DFT results

Formula; System; Theory; Length of the longest C-F bond within the adsorbed species [Å]
Al(hfac) adsorbed on Ru(0001); hfac: hexafluoroacetylacetonate; rev-vdW-DF2; 1.38